Computed values

Within r2SCAN with HSE06 band edges, the point defect V_{H} in calcium chloride hydroxide (No. 186) (at the allowed chemical potentials that minimize its formation energy) is found to have an E_form at the VBM (q = +3) of 0.48 eV, an E_form at the VBM (q = +2) of 0.14 eV, an E_form at the VBM (q = +1) of 0.06 eV, an E_form at the VBM (q = 0) of 1.42 eV and an E_form at the VBM (q = -1) of 4.21 eV.
Within r2SCAN+rVV10 with HSE06 band edges, the point defect Gd_{Tm} in CsTmZnSe3 (No. 63) (at the allowed chemical potentials that minimize its formation energy) is found to have a defect formation energy E^f for a mid-gap Fermi level of -0.01 eV.
The point defect Mn_{Ta} in KNaNdTaO5 (No. 129) (at the allowed chemical potentials that minimize its formation energy) was studied in r2SCAN with HSE06 band edges (remark: further charges may be stable), where its E_form at the VBM (q = +1) equals -0.64 eV and its E_form at the VBM (q = 0) equals 0.59 eV.
Within DFT (r2SCAN), ScZr2Au (No. 99) is found to have an abs(CQ) for Au of 209 MHz and a highest zero-field quadrupole resonance frequency of the Au nuclei of 105 MHz.
CuInCr4S8 (No. 160) was studied in r2SCAN + SOC, where its magnetic anisotropy constant K equals -0.0093 MJ/m³ and its magneto-crystalline anisotropy energy E_MCA equals -0.0037 meV per magnetic atom.
AgCr2S4 (C2/m) was studied in r2SCAN + SOC, where its Cr orbital moment for magnetization along the b axis equals -0.019 μB.
SrIrInGa (No. 160) was studied in DFT (r2SCAN), where its Ir-site Vzz equals 22.2 ×10²¹ V/m² and its Ir-site field-gradient asymmetry parameter equals 0.00.
The 193Ir Mössbauer resonance in Ca5IrAu2 (No. 55) was studied in DFT (r2SCAN), where its quadrupole splitting (QS) at the Ir site equals -2.29 mm/s, its Ir-site Vzz equals -14.7 ×10²¹ V/m² and its Ir-site field-gradient asymmetry parameter equals 0.26.
Within r2SCAN + SOC, LaGdCu2O2Te2 (No. 99) is found to have a magnetic anisotropy constant K of 0.13 MJ/m³ and a magneto-crystalline anisotropy energy E_MCA of 0.13 meV per magnetic atom.
C14H10N2NiO4S4 (P-1) was studied in r2SCAN+rVV10 shifted to the HSE06 gap, where its E_onset (direct absorption, α = 10/μm) equals 2.83 eV and its α_dir(589 nm) equals 8.6 per μm.
amorphous Co80Ta20 was studied in DFT (r2SCAN) (remark: a learned potential made the glass; the density missed its lab check), where its Young's modulus E equals 164.035 GPa, its mean coordination by solid-angle shells equals 12.555 and its mean bond length by solid-angle shells equals 2.596 Å.
The 193Ir Mössbauer resonance in NaIrTl2H6 (No. 164) was studied in DFT (r2SCAN), where its quadrupole splitting (QS) at the Ir site equals -0.99 mm/s, its Ir-site Vzz equals -6.45 ×10²¹ V/m² and its Ir-site field-gradient asymmetry parameter equals 0.00.
Within DFT (r2SCAN), La6MgAg (No. 139) is found to have a Mg-site field-gradient asymmetry parameter of 0.00.
Ba2MnZrSe5 (Cmc21) was studied in DFT (r2SCAN), where its min. magnon speed equals 0.11 km s⁻¹.
V4InGaN2 (No. 187) was studied in r2SCAN + SOC, where its In orbital magnetic moment (spin quantization axis along c) equals -0.003 μB and its orbital magnetic moment of indium with spins along the a axis equals -0.001 μB.
CsPbErCl6 (No. 149) was studied in hybrid DFT (HSE06) (remark: 4f levels left out), where its computed electronic band gap Eg with SOC included equals 4.62 eV and its computed lowest direct bandgap including spin-orbit interaction equals 4.64 eV.
TlCaFe2Br8 (P1) was studied in r2SCAN+U+rVV10, where its electron effective mass mn* (density of states) equals 16 m0, its effective DOS Nc (T = 300 K) equals 1.6e+21 per cm³, its energy offset of the next same-spin conduction band equals 0.02 eV, its hole density-of-states effective mass equals 17 m0, its VB effective density of states at 300 K equals 1.8e+21 per cm³ and its separation of the two highest valence bands in the VBM spin channel equals 0.64 eV.
Within r2SCAN with HSE06 band edges, the point defect Ge_{Al} in aluminum trifluoride (No. 129) (Wyckoff position 2c at (0.25, 0.25, 0.09), growth conditions giving the defect its lowest formation energy) is found to have a defect formation energy E^f for a mid-gap Fermi level of 0.39 eV.
Within DFT (r2SCAN), amorphous Fe65B29P6 (remark: a learned potential made the glass) is found to have a Young's modulus E of 193.958 GPa.
Within r2SCAN with HSE06 band edges, the point defect S_{N} in barium hydride nitride (No. 166) (remark: further charges may be stable) is found to have an E(+/0) - E_VBM of 1.98 eV and a donor ionization energy (+/0) of 0.00 eV.
Within DFT (r2SCAN), the 193Ir Mössbauer resonance in CaIr2Ga2 (No. 139) is found to have a quadrupole splitting (QS) at the Ir site of 0.30 mm/s, an Ir-site Vzz of 1.94 ×10²¹ V/m² and an Ir-site field-gradient asymmetry parameter of 0.00.
Within GW (G0W0 from r2SCAN), LaBiCu2O2S2 (No. 99) is found to have a computed band gap of 1.4 eV.
Within r2SCAN and HSE06, plutonium(III) chloride (No. 176) is found to have an ε0 − ε∞ of 5.81 and a maximum polar LO phonon wavenumber of 231 cm⁻¹.
F on S's site in NaCuTiS3 (Pnma) (site 4c at 0.09 0.25 0.57) was studied in r2SCAN with HSE06 band edges (remark: further charges may be stable), where its E(+/0) - E_VBM equals 0.70 eV and its donor ionization energy (+/0) equals 0.26 eV.